compound; functional; remark; log10 of the forward rate constant in s⁻¹ at 200 °C; log10 of the forward rate constant in s⁻¹ at 300 °C; log10 of the forward rate constant in s⁻¹ at 400 °C; log10 of the backward rate constant in site⁻¹ s⁻¹ at 300 °C and unit coverages
the reaction SiBr2Cl* → SiBrCl* + Br* on Si-terminated C54-TiSi2(111); harmonic transition-state theory on optB88-vdW//rev-vdW-DF2; the same calculation in rev-vdW-DF2 missed its lab check on barriers; 11.1; 11.4; 11.5; 11.0